Simulation summary

Task: estimate the DSH result for CdNb2O6 (C2/m) (-2.4% biaxial strain in the (001) plane).
Answer: calculated direct gap Eg,dir 5.973 eV and median optical transition energy 10.38 eV

Task: estimate the vdW-DF-C09 result for Ga6Al2Se5S3 (No. 156).
Answer: calculated direct gap Eg,dir 1.478 eV

Task: estimate the r2SCAN+rVV10 result for C6H8Cl2N2Pd (No. 13) (+2% (010) biaxial strain, out-of-plane dimension fixed).
Answer: calculated direct gap Eg,dir 1.727 eV

In experiments on unstrained CdO (rocksalt, Fm-3m), the smallest direct gap is 2.35 eV (direct optical gap).
Task: estimate the HSE result for CdO (Fm-3m) (-2% biaxial strain in the (001) plane).
Answer: calculated direct gap Eg,dir 2.312 eV, strain energy per atom 7.266 meV/atom and mean in-plane stress σ∥ (positive = tensile) -4.706 GPa

Q: What does HSE give for LiScO2 (lithium scandate) (No. 166)?
A: The calculated direct gap Eg,dir is 5.418 eV and the hole effective mass (harmonic mean over directions) is 1.115 m0.

As measured, unstrained Bi2Se3 (tetradymite, R-3m) has a band gap of 0.27 eV (298 K).
Q: What does PBE0-1/3 give for orthorhombic Bi2Se3 (Pnma) (+2.25% shear strain between [010] and [001])?
A: The calculated direct gap Eg,dir is 2.635 eV.

Q: What does HSE06+D3 give for C14H24Ge2 (No. 12) (under 1 GPa pressure)?
A: The calculated direct gap Eg,dir is 5.724 eV.

Task: estimate the HSE06@PBE result for AuCl3 (P21/c) (+3% biaxial strain in the (001) plane, other dimensions held).
Answer: calculated direct gap Eg,dir 2.644 eV